SrPdVO5 (space group P-1)
functional: DFT-r2SCAN
largest spin moment within a sphere: 0.59 μB
best other order less best altermagnet: -145 meV per magnetic atom